Simulation summary

With r2SCAN+rVV10, we obtain for a Pca2_1 ZrO$_2$ (001) slab in vacuum (6 cation layers) (polar axis c, with 3 H2O taken up on each face and 1 × (H⁺ taken off on the positive face and H⁺ added on the negative face) per 27 Å² cell) (remark: not checked against measurements) an eff. coordination no., cation layer 1 from the positive-polarization side of 6.7, an eff. coordination no., cation layer 2 from the positive-polarization side of 6.7, an eff. coordination no., cation layer 3 from the positive-polarization side of 6.8, an eff. coordination no., cation layer 4 from the positive-polarization side of 6.8, an eff. coordination no., cation layer 5 from the positive-polarization side of 6.7 and an eff. coordination no., cation layer 6 from the positive-polarization side of 6.8.

With r2SCAN+rVV10, we obtain for a vacuum-separated HfO$_2$ (100) slab containing 8 cation layers and constructed from the monoclinic structure (space group P21/c) (bare) (remark: not checked against measurements) a cation layer 1 effective coordination number (layers numbered from the surface, mean of top and bottom) of 5.3, a cation layer 2 effective coordination number (layers numbered from the surface, mean of top and bottom) of 6.7, a cation layer 3 effective coordination number (layers numbered from the surface, mean of top and bottom) of 6.8 and a cation layer 4 effective coordination number (layers numbered from the surface, mean of top and bottom) of 6.8.

Calculations on a Pca2_1 Hf$_{0.5}$Zr$_{0.5}$O$_2$ (001) slab in vacuum (6 cation layers) (polar axis c, Hf and Zr in alternate planes, with 4 H2O taken up on each face and 1 × (H⁺ taken off on the positive face and H⁺ added on the negative face) per 26 Å² cell) with r2SCAN+rVV10 (remark: not checked against measurements) yield an eff. coordination no., cation layer 1 from the positive-polarization side of 6.7, an eff. coordination no., cation layer 2 from the positive-polarization side of 6.8, an eff. coordination no., cation layer 3 from the positive-polarization side of 6.8, an eff. coordination no., cation layer 4 from the positive-polarization side of 6.8, an eff. coordination no., cation layer 5 from the positive-polarization side of 6.8 and an eff. coordination no., cation layer 6 from the positive-polarization side of 6.8.